r2SCAN+rVV10 with HSE06 band edges predicts that the N_S defect in Cd3SeS2 (Fdd2) (site 8a at 0 0 0.63, in the growth that favours it most) has a formation energy with Fermi level in mid gap of 2.95 eV.